Calculated properties

- step SiH₂I₂* → SiH₂I* + I* on EtCp-precovered CoSi(100) (Co/Si termination, 1.9 EtCp nm⁻²), 1.56 nm² of surface per periodic cell: rev-vdW-DF2 (remark: this method missed its lab check on clean surfaces' barriers; the barrier may be too low, as DFT didn't follow the whole path; the clean surface's cell may differ in width) difference in gas-referenced transition-state energy between the covered and clean surfaces (covered − clean) 0.78 eV